First-principles data

Calculations on MoS$_{2}$Te$_{2}$W (P$\bar{6}$m2, no. 187) with PBE+D3(BJ) (remark: without LO-TO splitting) yield a top optical phonon of 404 cm-1.